Computed values

At the r²SCAN+U level, alpha-sodium cobalt oxide shows a share of the heat-carrying phonons' scattering that is by four-phonon collisions at 300 K by the Boltzmann equation in r2SCAN+U of 9.5 %.

According to r²SCAN+U, CaAl2(PO4)2F2 [No. 5] has a share of the heat-carrying phonons' scattering that is by four-phonon collisions at 300 K by the Boltzmann equation in r2SCAN+U of 7.8 %.

At the r²SCAN+U level, Mg4VO5 [No. 12] (temperature: 300, grain: 50) shows a share of the heat-carrying phonons' scattering that is by four-phonon collisions at 300 K by the Boltzmann equation in r2SCAN+U of 6.4 %, a free path beyond which half of the heat is carried at 300 K by the Boltzmann equation in r2SCAN+U of 47.3 nm and a share of the lattice thermal conductivity in r2SCAN+U at 300 K that is left in grains of 50 nm of 49.1 %.

According to r²SCAN+U, Sr3FeTiO7 [Aea2] (temperature: 300) has a share of the heat-carrying phonons' scattering that is by four-phonon collisions at 300 K by the Boltzmann equation in r2SCAN+U of 8.2 % and a free path beyond which half of the heat is carried at 300 K by the Boltzmann equation in r2SCAN+U of 30.5 nm.

According to r²SCAN+U, Ba2LaCu2NbO8 [No. 46] (temperature: 300) has a share of the heat-carrying phonons' scattering that is by four-phonon collisions at 300 K by the Boltzmann equation in r2SCAN+U of 7.3 % and a free path beyond which half of the heat is carried at 300 K by the Boltzmann equation in r2SCAN+U of 8.8 nm.

At the r²SCAN+U level, hollandite titanium dioxide [No. 87] shows a share of the heat-carrying phonons' scattering that is by four-phonon collisions at 300 K by the Boltzmann equation in r2SCAN+U of 12.6 %.

According to r²SCAN+U, ordered Ni2Sn0.5Ge0.5O4 [No. 71] (temperature: 300) has a share of the heat-carrying phonons' scattering that is by four-phonon collisions at 300 K by the Boltzmann equation in r2SCAN+U of 3.8 % and a free path beyond which half of the heat is carried at 300 K by the Boltzmann equation in r2SCAN+U of 48.3 nm.

According to r²SCAN+U, LaMoO3 [No. 62] (temperature: 300) has a share of the heat-carrying phonons' scattering that is by four-phonon collisions at 300 K by the Boltzmann equation in r2SCAN+U of 8.6 % and a free path beyond which half of the heat is carried at 300 K by the Boltzmann equation in r2SCAN+U of 41.5 nm.

At the r²SCAN+U level, NaGaW2O8 [No. 13] shows a share of the heat-carrying phonons' scattering that is by four-phonon collisions at 300 K by the Boltzmann equation in r2SCAN+U of 4.6 %.

According to r²SCAN+U, Gd2Ni2O5 [No. 9] (temperature: 300) has a share of the heat-carrying phonons' scattering that is by four-phonon collisions at 300 K by the Boltzmann equation in r2SCAN+U of 4.0 % and a free path beyond which half of the heat is carried at 300 K by the Boltzmann equation in r2SCAN+U of 41.3 nm.

At the r²SCAN+U level, Ga2VO4 [No. 91] (temperature: 300, grain: 50) shows a share of the heat-carrying phonons' scattering that is by four-phonon collisions at 300 K by the Boltzmann equation in r2SCAN+U of 2.2 %, a free path beyond which half of the heat is carried at 300 K by the Boltzmann equation in r2SCAN+U of 181.4 nm and a share of the lattice thermal conductivity in r2SCAN+U at 300 K that is left in grains of 50 nm of 29.3 %.

According to r²SCAN+U, hematite (ferric oxide) (temperature: 300) has a share of the heat-carrying phonons' scattering that is by four-phonon collisions at 300 K by the Boltzmann equation in r2SCAN+U of 5.2 % and a free path beyond which half of the heat is carried at 300 K by the Boltzmann equation in r2SCAN+U of 59.6 nm.

At the r²SCAN+U level, double perovskite Ba2NiMoO6 [No. 225] (temperature: 300) shows a share of the heat-carrying phonons' scattering that is by four-phonon collisions at 300 K by the Boltzmann equation in r2SCAN+U of 6.7 % and a free path beyond which half of the heat is carried at 300 K by the Boltzmann equation in r2SCAN+U of 32.1 nm.

According to r²SCAN+U, Mg30ZnSnO32 [No. 123] has a share of the heat-carrying phonons' scattering that is by four-phonon collisions at 300 K by the Boltzmann equation in r2SCAN+U of 4.1 %.

According to r²SCAN+U, LiCaP [No. 62] has a share of the heat-carrying phonons' scattering that is by four-phonon collisions at 300 K by the Boltzmann equation in r2SCAN+U of 6.0 %.

According to r²SCAN+U, La2MgTiO6 [P21/c] has a share of the heat-carrying phonons' scattering that is by four-phonon collisions at 300 K by the Boltzmann equation in r2SCAN+U of 5.6 %.